{"compound": "Pmc21 MgZnO2 doped with 2.6×10^21 cm^-3 H on O sites (6.25% substitution)", "system": "ordered alloy, periodic array of neutral dopants, site beside 2 Mg and 2 Zn, at the undoped r2SCAN lattice, site symmetry m, no spin-orbit coupling", "method": "HSE06 on r2SCAN geometries", "remark": "not checked against measurements; another form is close in energy, and other methods may prefer it", "doping-induced shift of the lowest sublevel of the split valence band edge [eV]": -0.539, "spectral weight (SW) of the lowest of the levels split from the top of the valence band [%]": 9, "valence band edge shift due to doping (second split component from the bottom) [eV]": -0.097, "spectral weight w of the second-lowest-lying state split from the VB edge [%]": 70}
{"compound": "Mo-doped MgZnO2 (Pmc2₁) with 3.12% of the Zn sites replaced by Mo (6.6×10²⁰ cm⁻³)", "system": "ordered alloy, periodic array of neutral dopants, at the undoped r2SCAN lattice, site symmetry 1, no spin-orbit coupling", "method": "LAK on r2SCAN geometries", "remark": "not checked against measurements; another form is close in energy, and other methods may prefer it", "doping-induced valence-band-edge shift ΔE_v for the lowest split component (majority spin) [eV]": -0.088, "majority-spin VB edge spectral weight in the lowest split component [%]": 35, "ΔE on doping, 2nd-lowest split VBM level (majority spin) [eV]": 0.041, "VBM spectral weight in the second lowest of its split levels (majority spin) [%]": 54}
{"compound": "AlAs (space group F-43m) doped with 3.4×10²⁰ cm⁻³ Mg occupying 1.56% of the Al sublattice", "system": "periodic array of neutral dopants, at the undoped r2SCAN lattice, no spin-orbit coupling", "method": "TASK on r2SCAN geometries", "remark": "not checked against measurements", "doping-induced shift of the lowest sublevel of the split valence band edge [eV]": -0.273, "spectral weight (SW) of the lowest of the levels split from the top of the valence band [%]": 10, "valence band edge shift due to doping (second split component from the bottom) [eV]": 0.058, "spectral weight w of the second-lowest-lying state split from the VB edge [%]": 90}